Calculated properties

Within PBE+D3(BJ), InTe (R3m) (at 1.5 GPa) is found to have an a of 4.246 Å, a lattice constant c of 25.38 Å, a mass density of 6.096 g/cc, a ⟨dNN⟩ of 2.788 Å and a mean distance d_avg of the 3 nearest atoms from the Te site of 2.828 Å. In experiments on InTe (tetragonal, I4/mcm) at ambient pressure, the density is 6.29 g/cm³.